Compound  Space group  Theory  Hydrostatic bulk modulus [GPa]
Lu4Y2O9  C2/m  r2SCAN+rVV10, under hydrostatic pressure  169
Rb7LiC48Cl8  Pm  r2SCAN+rVV10, under hydrostatic pressure  32